## hexagonal trisodium nitride(11-20) slab (space group P6/mmm), 4.4 Å film
RPBE+D3 results
N(E) within ~0.2 eV of EF: 0.345 states/eV per atom

## trigonal Bi7AsSe4 (space group P3m1), neutral v_{Se} (site 1 of 4), 36-atom cell
r2SCAN results
remark: doubtful
N(E) within ~0.4 eV of EF: 0.322 states/eV per atom

## monoclinic Hf2Nb4C5 (space group C2)
PBE results
enthalpy of formation: -0.80 eV/atom

## karrooite (magnesium dititanate), (001) facet, 5.0 Å film
PBE results
valence band maximum below the vacuum level: 5.99 eV

## Al3PAs2 (space group I-4m2), neutral P vacancy, 30-atom cell
B3LYP results
theoretical largest Eg near the Fermi energy: 1.568 eV
theoretical electronic gap between occupied and empty levels: 0.000 eV

## monoclinic FeCo4(100) slab (space group C2/m), 7.1 Å film
PET-OMat-S (machine-learned potential) results
surface energy σ: 2.53 J/m²

## tetragonal CoCuAl (space group I4mm)
r2SCAN results
remark: doubtful
N(E) within ~0.2 eV of EF: 0.434 states/eV per atom

## trigonal GeSi3 (space group P3m1), neutral v_{Si} (next to 3 Ge and 1 Si), 36-atom cell, Ge-rich
r2SCAN results
formation energy E_f: 2.88 eV

## MnS2 (space group Fd-3m)
PBEsol results
lattice parameter a: 9.365 angstrom
ρ_calc: 3.852 g/cm³
average distance from each atom to its closest neighbor: 2.308 angstrom
shortest interatomic distance: 2.308 angstrom
experimental value: MnS2 (hauerite, Pa-3): density 3.5 g/cm³ (specific gravity of natural mineral)

## monoclinic In4AlGaAs6(010) slab (space group Cm), 18.9 Å film
r2SCAN results
surface energy σ: 0.61 J/m²

## In4Sb3N (space group P-43m)
PBEsol results
remark: doubtful
N(E) within ~0.4 eV of EF: 0.334 states/eV per atom

## monoclinic TiMoAl6 (space group C2/m), neutral Mo_{Al} (next to 8 Al, 1 Mo and 3 Ti), 24-atom cell, from the pure elements
TPSS results
remark: doubtful: it includes the strain energy of another functional's geometry
formation energy E_f: 1.35 eV

## monoclinic Sb4Se3Te2S (space group Pm)
PET-OMat-S+D3(BJ) (machine-learned potential) results
enthalpy of formation: -0.22 eV/atom

## cubic BaHg(110) slab (space group Pm-3m), 17.3 Å film
LDA results
N(E) within ~0.2 eV of EF: 0.810 states/eV per atom

## 3C-SiC (space group F-43m), (110) surface, 13.9 Å film, hydrogen-capped
HSE06 results
valence band maximum below the vacuum level: 5.70 eV

## α-quartz GeO2 (space group P3121), (0001) surface, 7.5 Å film
LDA results
average distance from each atom to its closest neighbor: 1.744 angstrom
film thickness (nucleus to nucleus): 5.491 angstrom
shortest interatomic distance: 1.714 angstrom

## In3GaS4 (space group Cm), sheet, 2 layers
SCAN results
remark: doubtful
valence band maximum below the vacuum level: 6.50 eV

## monoclinic Sn3GeO8 (space group C2/m), substitutional vanadium on the Sn site (site 1 of 2), 1 in 12
r2SCAN results
lattice parameter a: 9.251 angstrom
unit cell dimension b: 6.222 angstrom
c: 4.674 angstrom
mean distance between the dopant and its 6 nearest neighbours: 1.950 angstrom
change in cell volume per atom: -1.250 %

## PtNiCu2 (space group C2/m), (010) surface, 7.9 Å film
PET-OMat-S (machine-learned potential) results
surface energy σ: 1.98 J/m²

## tetragonal AlB2N3 (space group I-4m2), Cd_{Al}, 1 in 5
SCAN results
net magnetic moment of the simulation cell (spin only): 1 Bohr magnetons
max. atomic spin moment ms: 0.124 Bohr magnetons

## W2S3Se (space group P3m1), neutral S-on-W antisite (next to 6 S), 24-atom cell
PBE+D3(BJ) results
remark: doubtful: the moment doesn't fit the electron count, so bands are partly filled on this k-mesh
theoretical electronic gap between occupied and empty levels: 0.000 eV

## monoclinic FeCu4Al5 (space group C2/m)
PET-OMat-S (machine-learned potential) results
compression modulus: 113 GPa

## hexagonal Nb3VN4 (space group P-6m2), C_{N} (next to 6 Nb), 25% C
PBEsol results
N(E) within ~0.4 eV of EF: 0.368 states/eV per atom

## trigonal Ga4In4AsP3Sb4 (space group P3m1)
PBE results
average volume per atom: 28.6 Å3/atom